Calculated properties

calcite-type FeBO3 (space group R-3c); PBEsol; largest atomic spin magnetic moment: 3.805 μ_B [experiment: ordered moment = 4.7 μB (for Fe, 77 K)]